DFT results

compound & system & method & remark & result \\
\hline
Si(100)-(2×1):H,NH2 (one of each per dimer, NH2 at the same end of every dimer in a row) & band of the bend of SiH bonded to three Si (6 modes per cell) at the reacting site after the step N-H* + HfCl4 → N-HfCl3* + HCl, lateral cell size 1.2 nm² & rev-vdW-DF2 & not checked against measurements; the product may have lower forms & infrared intensity (per cell, field normal to the surface) 4.4 km/mol \\
SiO2(101) (α-cristobalite, 4.9 single silanols/nm²) & band of the bend of OH bonded to Si (the lower in wavenumber of 2 such; one mode per cell) at the reacting site after the step Zn-O-H* + Hf(NMe2)4 → Zn-O-Hf(NMe2)3* + HNMe2 (earlier: ZnMe2 binds at O-H and loses Me as CH4, then H2O replaces the grafted group's Me with OH, releasing CH4), lateral cell size 1.6 nm² & rev-vdW-DF2 & not checked against measurements; the product may have lower forms & infrared intensity (per cell, field normal to the surface) 7.5 km/mol \\
(0001) face of beta-Si3N4 carrying 6.0 NH2 sites and 6.0 NH sites per nm² & band of the rock of CH3 bonded to N (the 2nd highest in wavenumber of 3 such; one mode per cell) at the reacting site after the step N-H* + Mo(NtBu)2(NMe2)2 → N-Mo(NtBu)2(NMe2)* + HNMe2, lateral cell size 1.5 nm² & PBEsol & not checked against measurements; the product may have lower forms; rough, from few k-points & infrared intensity (per cell, summed over both in-plane directions) 36 km/mol \\